CCSD(T)//ωB97X-D3(BJ) predicts that the gas-phase dissociative electron attachment e⁻ + CF3COMe → CF3⁻ + CH3CO (parent molecule: 1,1,1-trifluoroacetone) (remark: not checked against measurements) has a reaction threshold energy from thermochemistry at 0 K of 1.87 eV.
r²SCAN-D4//ωB97X-D3(BJ) gives dissociative ionization of gaseous MoCl(CO)5 by electron impact to give MoCl(CO)4 + CO⁺ + 2 e⁻ (remark: not checked against measurements) a reaction threshold energy from thermochemistry at 0 K of 15.03 eV.
B2GP-PLYP-D3(BJ)//ωB97X-D3(BJ) predicts that the gas-phase dissociative ionization e⁻ + SiH3(Me-amd) → SiH2(Me-amd) + H⁺ + 2 e⁻ (Me-amd: N,N'-dimethylacetamidinato) (remark: not checked against measurements) has a reaction threshold energy from thermochemistry at 0 K of 17.37 eV.
ωB97M-V//ωB97X-D3(BJ) predicts that the gas-phase dissociative electron attachment e⁻ + Zr(MeCp)(OMe) → Zr(MeCp)⁻ + OCH3 (remark: not checked against measurements; spin-contaminated) has a reaction threshold energy from thermochemistry at 0 K of 4.53 eV.